Computed values

When a free-standing ZrO<sub>2</sub> slab (parent phase: non-polar orthorhombic Pbcn, orientation: (010), cation layers: 8) (indexed on a 5.0 × 5.6 × 5.2 Å cell, bare) is calculated with one-shot HSE06 on r²SCAN+rVV10 orbitals and geometries (remark: not checked against measurements), the total energy of the corresponding bulk phase relative to the bulk m-phase (P21/c) is 108.6 meV per cation.

When a free-standing (110) film of 8 cation layers cut from tetragonal (P42/nmc) HfO2 (indexed on a 3.6 × 3.6 × 5.2 Å cell, with 2 H2O taken up on each face per 26 Å² cell) is calculated with PBEsol on r²SCAN+rVV10 geometries (remark: not checked against measurements), the total energy of the corresponding bulk phase relative to the bulk m-phase (P21/c) is 134.8 meV per cation.